DFT (r2SCAN) gives MnIr2Ni6 (001) (space group P-1) (21.6 Å film) (remark: not the ground state) a mean nearest-neighbor separation of 2.454 Å, a film thickness measured between the outermost atomic centers of 20.94 Å and a separation of the closest pair of atoms of 2.373 Å. DFT (LDA) predicts that TiMo4 (space group R-3m) (remark: doubtful: it includes the strain energy of another functional's geometry) has a formation energy from the elements of -0.14 eV per atom. PBEsol+U predicts that oxygen at the nitrogen position (site 1 of 2) in Mn4ZnN3 (space group P6_3/mmc) (16.7% O) has a density of electronic states g(E) within roughly 0.4 eV on either side of the Fermi level of 0.346 states/eV per atom, a spin polarization ratio near the Fermi energy of 42.72 %, a total spin magnetic moment of the cell of 32.89 μ_B and a maximum local spin moment of 4.320 μ_B. hybrid DFT (HSE06) gives trigonal lithium hexafluorozirconate (11-20) (10.0 Å film) a CBM depth below vacuum of 1.67 eV.